{"formula": "Nb₂C", "sg": "Pnma", "case": "Ti incorporated on the Nb sublattice (site 2 of 2), 1 of 16 replaced", "xc": "hybrid DFT (HSE06)", "ΔE_sub [eV]": 0.05}
{"formula": "Ag2Al2Se3Te", "sg": "C2", "case": "S substituting for Te, 1 in 4", "xc": "hybrid DFT (HSE06)", "ΔE_sub [eV]": -0.73}
{"formula": "VW2B2", "sg": "P4/mbm", "case": "Ti substituting for V, 1 in 6", "xc": "hybrid DFT (HSE06)", "ΔE_sub [eV]": 0.01}
{"formula": "Ru", "case": "substitutional Ir dopant, 1 of 36 replaced", "xc": "hybrid DFT (HSE06)", "ΔE_sub [eV]": -0.22}
{"formula": "L12 Ni₃Ge", "case": "Pb incorporated on the Ge sublattice, 1 of 8 replaced", "xc": "LAK", "remark": "doubtful: it includes the strain energy of another functional's geometry", "ΔE_sub [eV]": 2.20}
{"formula": "Mg2RhGa", "sg": "P63/mmc", "case": "Al substituting for Ga, 1 in 8", "xc": "DFT (r2SCAN)", "ΔE_sub [eV]": -0.09}
{"formula": "K2YSbSe4", "sg": "P2/m", "case": "N substituting for Se (next to 1 Sb and 2 Y), 1 in 16", "xc": "hybrid DFT (HSE06)", "remark": "doubtful: it includes the strain energy of another functional's geometry", "ΔE_sub [eV]": 3.24}
{"formula": "Cd₂ZnSeTe₂", "sg": "Cm", "case": "As incorporated on the Se sublattice, 1 of 6 replaced", "xc": "SCAN+rVV10", "remark": "doubtful: it includes the strain energy of another functional's geometry", "ΔE_sub [eV]": 1.88}